Simulation summary

TmNiB4 (Pbam), (211) surface
functional: RPBE
remark: on (211), next to Tm
RPBE activation energy for H₂S* dissociation: 0.09 eV
RPBE transition-state energy for H₂S dissociation: -0.333 eV